Computed values

[HSE06] chalcopyrite lithium indium telluride: calculated bandgap = 2.34 eV; vs observed: band gap 1.5 eV (tetragonal, direct)
[GGA-PBEsol] Pt₃PdSi₄ (No. 6), Ni replacing Pt (Ni_Pt) (site 3 of 3), doped with 16.7% nickel, biaxially strained by +1% in the ordered crystal's own (010) plane: electronic DOS in a window of about ±0.4 eV centered on the Fermi energy = 0.273 states/eV per atom
[MS2] WHfSe₂Te₂ (No. 187): electronic DOS in a window of about ±0.4 eV centered on the Fermi energy = 0.426 states/eV per atom
[LDA] Ti2CN (R-3m), (11-20) surface, 4.5 Å film: electronic DOS in a window of about ±0.2 eV centered on the Fermi energy = 0.427 states/eV per atom
[GGA-PBE] GeSi₄C₅ (No. 160): lattice constant a = 3.131 Å, unit-cell edge length c = 38.47 Å
[r²SCAN] sodium lutetium sulfide (11-20) (No. 166), 7.7 Å thick layer: mean nearest-neighbour distance = 2.619 Å, film thickness measured between the outermost atomic centers = 6.003 Å, min. internuclear distance = 2.530 Å
[LDA] CdHgTe₂ (11-20) (No. 156), 4.5 Å thick layer: mean nearest-neighbour distance = 2.707 Å, film thickness measured between the outermost atomic centers = 2.777 Å, min. internuclear distance = 2.704 Å
[GGA-PBEsol] rock-salt barium sulphide (No. 225), neutral vacancy on the Ba sublattice (V_Ba), Ba-rich limit, 32-atom supercell (remark: doubtful: it includes the strain energy of another functional's geometry): E_f = 7.87 eV
[r2SCAN+D4] Cd₃Se₂Te (No. 156), As replacing Se (As_Se) (site 1 of 2), on 1 of 18 sublattice sites (remark: doubtful: it includes the strain energy of another functional's geometry): energy of substitution = 2.01 eV
[GGA-PBE] SnSi3Ge4 (P3m1), neutral Sn interstitial, 32-atom cell, from the pure elements (remark: doubtful: it includes the strain energy of another functional's geometry): E_f = 1.89 eV
[PET-OMAD-S (machine-learned potential)] HfWN₂ (11-20) (No. 187), 3.7 Å thick layer: surface energy σ = 1.41 J m⁻²
[PET-MAD-S 1.6 (machine-learned potential)] Ta₂WMo₂ (No. 12): volume per atom = 16.6 Å³ per atom
[GGA-PBE] Na₃As₂PH₁₈ (No. 164): volume per atom = 9.3 Å³ per atom
[r2SCAN+D3(BJ)] niobium oxide diiodide (No. 5), 2D slab, 1-layer slab: mean nearest-neighbour distance = 2.333 Å, z_max − z_min of the atomic positions = 4.596 Å, lattice constant a = 3.906 Å, b-axis lattice constant = 7.519 Å
[r2SCAN+D4] BaMg₂N₂ (110) (No. 10), 5.4 Å thick layer: EA = 2.17 eV
[PET-OMat-S (machine-learned potential)] HfZrV4H8 (I-4): volume per atom = 8.3 Å³ per atom